Simulation summary

formula; system; functional; remark; photon energy at which the O K-edge absorption cross section first reaches 0.25 Mb [eV]; O K-edge XAS centroid (528–548 eV) [eV]; O K-edge XANES peak energy (peak 1 of 3) [eV]; O K-edge photoabsorption peak location (no. 2 of 3) [eV]; O K-edge XAS peak energy E_peak (3rd of 3) [eV]
low-density amorphous InGaZnO4 (4.75 g/cm³); "O atom (neighbours In at 2.13 Å (which has 4 O), In at 2.13 Å (5 O), Zn at 2.17 Å (4 O), In at 2.27 Å (5 O); 2.28 Å from the defect) at an O vacancy (charge +2; the missing O was bonded to 3 In and 1 Ga; nearest metals In at 2.4 Å, In at 2.6 Å, Ga at 2.7 Å, In at 3.0 Å and Zn at 3.6 Å), 1 eV line broadening, absolute energy scale set by the measured peak of ZnO"; LAK with a full core hole on r2SCAN geometries; "such values missed their lab check; a learned potential made the glass; the structure isn't a minimum in HSE06; includes a lasting rearrangement of the glass"; 531.32; 538.06; 532.8; 536.4; 540.0